reaction Co(Me-amd)2(g) + 3/2 Al(CH3)2Cl(g) → CoAl(s) + 1/2 AlCl3(g) + 2 CH3CN(g) + 5/2 C2H2(g) + 2 HCN(g) + 7 H2(g), Me-amd: N,N'-dimethylacetamidinate by RPBE//rev-vdW-DF2 (remark: this method missed its lab check, putting depositions too far uphill) => ZPE-uncorrected reaction energy (electronic energies only) 9.53 eV, reaction free energy ΔG(T = 200 °C, p_i = 1 bar for each gas) 0.74 eV, reaction free energy ΔG(T = 300 °C, p_i = 1 bar for each gas) -0.71 eV, reaction free energy ΔG(T = 400 °C, p_i = 1 bar for each gas) -2.19 eV